Simulation summary

## Fe₄Si₇Ge in No. 44
WC results
remark: doubtful: it includes the strain energy of another functional's geometry
mixing energy relative to FeGe₂ and FeSi₂ in the P42/mnm structure: 7.100 meV per atom